Calculated properties

TcSn2La12BaO24 (R-3) / DFT-r2SCAN / bulk modulus: 116 GPa
Ti3Zn2O8 (R-3m) / DFT-HSE06 / calculated band gap: 3.9 eV
Ti6Sc2N7 (Fm-3m) / DFT-PBEsol / magnetic moment: 0.0 μB/atom
TiHfMnLaO6 (P2/c) / DFT-r2SCAN / formation energy: -3.2 eV/atom
TaSiTe (P4/nmm) / r2SCAN+rVV10 / formation energy: -0.4 eV/atom
Mg4TlTe30O65 (P1) / DFT-r2SCAN / density: 5.81 g/cm³ / energy above competing phases: 13 meV/atom / cohesive energy: 3.84 eV/atom
NbAlO3 (P21) / DFT-r2SCAN / density: 5.16 g/cm³ / energy above competing phases: 29 meV/atom / cohesive energy: 6.63 eV/atom
BiAlTa6 (I4/mmm) / DFT-r2SCAN / density: 13.75 g/cm³ / energy above competing phases: 50 meV/atom / cohesive energy: 6.77 eV/atom / states at Fermi level: 0.66 per eV per atom